Computed values

With DFT-HSE06, we obtain for Y2CF2 (space group P-3m1, No. 164) a calculated minimum direct band gap of 2.170 eV.

Calculations on magnesium zinc sulfide (MgZn2S3) (space group P3m1, No. 156) (biaxially strained by +1% in the (0001) plane, cell otherwise fixed) with WC yield a calculated minimum direct band gap of 2.110 eV.